With HSE06, we obtain for Li2Ba4MgIrO6F6 (space group No. 139) a computed band gap of 2.30 eV.
Calculations on FeAgAl2 (space group No. 225) with r2SCAN yield a computed band gap of 0.00 eV.
With r2SCAN+rVV10, we obtain for diarsenic pentasulfide (space group No. 43) a computed band gap of 2.29 eV. Experimentally, As2S5 (amorphous) has an optical gap of 2.2 eV (optical absorption edge).
With HSE06, we obtain for Tl2CoF6 (space group No. 216) a computed band gap of 2.68 eV.
With r2SCAN, we obtain for Y3ScSi3 (space group No. 62) a computed band gap of 0.00 eV.
Calculations on CoSiTe4 (space group No. 123) with r2SCAN+rVV10 yield a computed band gap of 0.00 eV.
Calculations on ScCrTaO7 (space group No. 43) with r2SCAN+rVV10 yield a computed band gap of 2.41 eV.
With DD-r2SCANH, we obtain for Si3P2H6 (space group No. 199) a computed band gap of 6.58 eV.
With r2SCAN, we obtain for Na2HgSiO4 (space group No. 7) a computed band gap of 2.03 eV.
With r2SCAN, we obtain for thorite (thorium(IV) silicate) a computed band gap of 5.62 eV.
With r2SCAN+rVV10, we obtain for Ru2VO7 (space group P-1) a computed band gap of 0.00 eV.
Calculations on PdPtCu2 (space group No. 225) with r2SCAN yield a computed band gap of 0.00 eV.
Calculations on Ni2FeNbO6 (space group R3) with PBE0 yield a computed band gap of 3.96 eV.
With r2SCAN+U+rVV10, we obtain for MnCr2O8 (space group P-3) a computed band gap of 1.75 eV.
With r2SCAN, we obtain for Mn9FeZnAl4B10 (space group No. 38) a computed band gap of 0.00 eV.
With r2SCAN, we obtain for Cu6Sn (space group No. 166) a computed band gap of 0.00 eV.
Calculations on SrAg2F4 (space group No. 139) with r2SCAN+rVV10 yield a computed band gap of 1.19 eV.
Calculations on Mn3O2Se (space group C2/c) with HSE06 yield a computed band gap of 1.76 eV.
Calculations on Ga2HfTaN5 (space group Pna21) with r2SCAN yield a computed band gap of 1.90 eV.
With HSE06, we obtain for monoclinic silver antimony disulfide (space group No. 15) a computed band gap of 2.12 eV. In experiments on it, the band gap is 1.7 eV (miargyrite).
With HSE06, we obtain for K5TiVOF12 (space group No. 8) a computed band gap of 3.37 eV.
With HSE06, we obtain for Rb4NaGeO3(NH)(NH2) (space group No. 2) a computed band gap of 3.11 eV.
Calculations on CoGeS4 (space group No. 1) with r2SCAN+rVV10 yield a computed band gap of 0.38 eV.
Calculations on V2HF3 (space group No. 38) with HSE06 yield a computed band gap of 3.79 eV.